Simulation summary

- silicon in Fd-3m, No. 227, Si-site Sn impurity at the Frank partial bounding an extrinsic stacking fault, Burgers vector 1/3⟨111⟩, line along ⟨110⟩, fault plane (111), core structure: 5/7 ring, with every atom fourfold, one defect per 15.4 Å of line: r²SCAN (remark: this method missed its lab check) binding energy to the dislocation (positive if they attract, Fermi level 0.16 eV above the valence band) 0.68 eV, binding energy to the dislocation (positive if they attract, Fermi level 0.42 eV above the valence band) 0.68 eV
- silicon carbide in P6₃mc, No. 186, substitutional B on the C site at the C-core 90° Shockley partial in the basal plane, 4H polytype, Burgers vector 1/3⟨1-100⟩, line along ⟨11-20⟩, glide plane (0001), core structure: glide set, with the double-period reconstruction, one defect per 12.3 Å of line: r²SCAN (remark: this method missed its lab check in Si) binding energy to the dislocation (positive if they attract, Fermi level 0.48 eV above the valence band) 1.97 eV, binding energy to the dislocation (positive if they attract, Fermi level 2.4 eV above the valence band) 1.29 eV
- GaN in P63mc, Mg on Ga's site at the perfect basal screw dislocation, Burgers vector 1/3⟨11-20⟩, line along ⟨11-20⟩, core structure: shuffle set, in the middle of a six-membered ring, one defect per 12.7 Å of line: HSE06 on r²SCAN geometries (remark: the same calculation in r2SCAN missed its lab check in Si) binding energy to the dislocation (positive if they attract, charge -1) 0.71 eV
- molybdenum in Im-3m, No. 229, substitutional Zr (Mo site) at the 1/2⟨111⟩ dislocation of screw character, Burgers vector 1/2⟨111⟩, line along ⟨111⟩, one defect per 8.1 Å of line: RPBE on PBEsol geometries (remark: the same calculation in r2SCAN missed its lab check in other metals) binding energy to the dislocation (positive if they attract) 0.15 eV